## monoclinic Sc4ZrO(001) surface (No. 15), top layer Zr, then Sc and, on the other side, top layer Sc, then Sc and O
r²SCAN results
average surface energy: 1.54 J/m^2
mean surface stress (fxx + fyy)/2 (tension positive): 1.0 N/m

## monoclinic Ba3BiO6(001) surface (No. 14), top layer O, then BaBi and, on the other side, top layer O, then O and 2 Ba
r²SCAN results
average surface energy: 0.28 J/m^2
mean surface stress (fxx + fyy)/2 (tension positive): 0.1 N/m

## Hf3ZrBN3 (Pm-3m), (210) surface, ending in HfZrN2 over Hf2BN and, on the other side, ending in Hf2BN over HfZrN2
r²SCAN results
average surface energy: 2.47 J/m^2
mean surface stress (fxx + fyy)/2 (tension positive): 1.4 N/m

## tetragonal Hf3Si2(100) surface (No. 127), top layer Hf, then Si and, on the other side, top layer Si, then Hf
r²SCAN results
average surface energy: 2.32 J/m^2
mean surface stress (fxx + fyy)/2 (tension positive): 1.9 N/m

## hexagonal Mn3Sn2Ge(10-10) surface (No. 191), top layer Sn, then 2 Mn and, on the other side, top layer MnGe, then Sn
r²SCAN results
average surface energy: 1.04 J/m^2
mean surface stress (fxx + fyy)/2 (tension positive): 0.4 N/m

## monoclinic SrMg11Ag(110) surface (No. 12), top layer SrMg4, then Mg and, on the other side, top layer Mg, then Mg and Mg3Ag
r²SCAN results
average surface energy: 0.73 J/m^2
mean surface stress (fxx + fyy)/2 (tension positive): 0.4 N/m

## cubic Ni4TiGeO8(111) surface (No. 216), top layer half a plane of Ni, then 4 O and Ti and, on the other side, top layer half a plane of Ni, then 4 O and Ge
r2SCAN+U results
average surface energy: 2.06 J/m^2
energy of occupied surface states above the valence band maximum: 0.33 eV
onset of empty surface states below the bulk CB edge: 1.91 eV
mean surface stress (fxx + fyy)/2 (tension positive): -1.1 N/m

## gamma-Ge3N4 (Fd-3m), (111) surface, ending in half a plane of Ge over 4 N
r²SCAN results
average surface energy: 2.41 J/m^2
energy of occupied surface states above the valence band maximum: 0.73 eV
onset of empty surface states below the bulk CB edge: 1.53 eV
mean surface stress (fxx + fyy)/2 (tension positive): -0.9 N/m